Task: estimate the DFT-PBE result for ScYLa2O6 (#6) (remark: doubtful: the cell and its end members may not have kept one structure).
Answer: alloy formation enthalpy from the P21/m parent compounds LaYO3 and LaScO3 29.51 meV atom⁻¹